| Crystal | Symmetry | System | Method | Remark | Result |
|---|---|---|---|---|---|
| CaZrBi2 | R-3m | +1.2% uniaxial strain along [1-100] | PBEsol | without LO-TO splitting | highest zone-center phonon 182 cm⁻¹ |
| Hf2TiVN | P4/mmm | - | SevenNet-0 (machine-learned potential) | - | formation energy -0.7 eV per atom |
| Ba2CuSi | R3m, No. 160 | - | r2SCAN | - | density 4.080 g/cm³; mean distance to the nearest neighbour 2.925 Å; lattice constant a 4.404 Å; lattice constant c 26.62 Å; mean distance from the Cu site to its 3 nearest neighbours 2.543 Å |
| Fe2BiSbO8 | Immm, No. 71 | +0.8% strain applied along the [100] axis | HSE06 | - | theoretical band gap 2.0 eV |
| MgZn4S4Te | P1, No. 1 | - | OFR2 | doubtful: it includes the strain energy of another functional's geometry | energy of mixing from Zn5S4Te and Mg5S4Te in the I-4 structure 9.560 meV/atom |
| Sn2Pb3Si3 | R3m, No. 160 | - | r2SCAN | - | density 6.815 g/cm³; mean distance to the nearest neighbour 2.725 Å; lattice constant a 3.757 Å; lattice constant c 56.40 Å; mean distance from the Pb site to its 4 nearest neighbours 3.294 Å |
| HfNbAsP | P-6m2, No. 187 | - | OFR2 | doubtful: it includes the strain energy of another functional's geometry | formation energy -1.0 eV per atom |
| Ni5PtCu4Ga2 | C2/m, No. 12 | - | HSEsol | doubtful: it relaxed to a cell whose proportions differ from the given one's by over 8% | density of states within about 0.4 eV of the Fermi level 0.280 states/eV per atom; energy of mixing from Ni3Cu2Ga and Pt3Cu2Ga in the Cmmm structure 21.61 meV/atom |
| Tl2SBr3Cl3 | Fmm2, No. 42 | - | PET-OMAD-S (machine-learned potential) | - | formation energy -0.6 eV per atom |
| Pb3ZrTi2O9 | P4mm | - | HSE06 | - | volume 14 Å³ per atom |
| Ta3Mo | Cmcm, No. 63 | fixed V3Mo cell | BLYP | - | theoretical band gap 0.0 eV |
| Ga3NAs2 | Imm2 | - | HISS | - | volume 18 Å³ per atom |
| InB4NSb4 | R3m, No. 160 | - | SG4 | - | volume 18 Å³ per atom |
| KYIn2Br6 | R3 | - | PET-OMat-S (machine-learned potential) | - | elastic constant C44 4.75 GPa; Poisson's ratio (Hill average) 0.363; longitudinal speed of sound in a polycrystal 2.157 km/s; transverse speed of sound in a polycrystal 1.001 km/s; elastic Debye temperature 98.21 K |
| Ba2Ca2Zn2Bi3As | Cm, No. 8 | - | r2SCAN | - | formation energy -0.9 eV per atom |
| Nb6TaAl | Cmmm, No. 65 | - | PBEsol | - | elastic Debye temperature 312.2 K |